{"compound": "I₂Zr", "system": "neutral iodine-site vacancy (V_I) (site 1 of 2) in a sheet, cell size N_atoms = 36", "method": "GGA-PBEsol", "electron affinity [eV]": 3.67}
{"compound": "GeSSe", "system": "2D sheet", "method": "DFT-LDA", "remark": "doubtful", "electron affinity [eV]": 4.40}